Calculated properties

cubic BiRuS(210) surface (P2₁3, no. 198) by r2SCAN meta-GGA => surface energy γ 0.69 J/m2
orthorhombic W₃BC(001) surface (Cmcm, no. 63) by r2SCAN meta-GGA => surface energy γ 3.00 J/m2
orthorhombic Cr₂RhO₆(110) surface (Cmmm, no. 65) by r2SCAN meta-GGA => surface energy γ 1.48 J/m2
hexagonal lanthanum fluorosulfide(101̄0) surface (P6₃/mmc, no. 194) by r2SCAN meta-GGA => surface energy γ 0.59 J/m2
monoclinic Cs₃BiO(310) surface (Cm, no. 8) by r²SCAN+rVV10 => surface energy γ 0.26 J/m2
hexagonal GaSiTe(101̄0) surface (P6₃mc, no. 186) by r²SCAN+D4 => surface energy γ 0.69 J/m2
tetragonal Pt₃AuSi(113) surface (P4/nmm, no. 129) by r2SCAN meta-GGA => surface energy γ 1.50 J/m2
trigonal molybdenum trioxide(101̄2) surface (P31c, no. 159) by r²SCAN+U => surface energy γ 0.52 J/m2